Computed values

HSE06@PBE gives ZnAg6Cl8 (Fm-3m) a calculated direct band gap of 2.620 eV.

PBEsol predicts that RuAl2 (I4/mmm) (+2% axial strain in the [100] direction) has a lowest Γ-point phonon frequency excluding acoustic modes (imaginary reported as negative) of 249.7 cm⁻¹.

r2SCAN gives AgIn (P-6m2) (remark: without LO-TO splitting) a highest optical phonon frequency at Γ of 149 cm⁻¹.

PBE predicts that Li2MnF6 (P-31c) (+3% axial strain in the [0001] direction) has a net magnetization of 0.33 Bohr magnetons per atom.

PBE predicts that CsRbGeI6 (F-43m) (remark: doubtful) has a Voigt–Reuss–Hill shear modulus of 2.76 GPa, a Hill Young's modulus E_H of 7.49 GPa, an elastic modulus C11 of 9.96 GPa, an elastic modulus C12 of 8.08 GPa, an elastic modulus C44 of 5.45 GPa and a VRH Poisson's ratio of 0.356.

PBE+D3(BJ) gives Hg3S2Te (C2) (ordered P1 structure with 27% unlike-atom pairs) a mean atomic volume of 26.3 Å³/atom.

LDA predicts that Bi2Te (P4/nmm) (external pressure of 2 GPa) has a DOS within ~0.2 eV of E_F of 0.578 states/eV per atom.

PBE predicts that InGa2AlSb4 (P1) (ordered P1 structure with 80% unlike-atom pairs) has a formation energy per atom of -0.14 eV/atom.